Calculated properties

WMoSn (space group I4/mmm), -0.5% biaxial strain in the (001) plane by HSE06 -> density of states within about 0.2 eV of the Fermi level 0.219 states/eV per atom, energy relative to the unstrained cell 1.282 meV/atom, mean in-plane stress, positive in tension -1.987 GPa